Computed values

tetragonal Sn4GeTe5 [I4, No. 79] by PET-OMAD-S (machine-learned potential) => E_form -0.25 eV atom⁻¹
orthorhombic La-Pd-Zn compound La3Pd4Zn4 [Immm, No. 71] by r²SCAN => E_form -0.72 eV atom⁻¹
Ti2WC2 [P4/mbm] by GGA-PBEsol => E_form -0.46 eV atom⁻¹
monoclinic HSbTe2 [C2/m, No. 12] by PET-OMat-S+D3(BJ) (machine-learned potential) => E_form 0.05 eV atom⁻¹